formula & symmetry & system & functional & result \\
\hline
tetragonal CrIr₂Rh & #119 & V_Rh⁰, calculated in a cell of 32 atoms & DFT-PBEsol & density of electronic states g(E) within roughly 0.4 eV on either side of the Fermi level 1.043 states/eV per atom; spin polarization near the Fermi level 16.91 %; net magnetic moment of the simulation cell (spin only) 10.34 μ_B; maximum atom-resolved spin moment 1.447 μ_B \\
tetragonal Sc₅P₄O & #79 & - & SCAN & density of electronic states g(E) within roughly 0.4 eV on either side of the Fermi level 0.203 states/eV per atom \\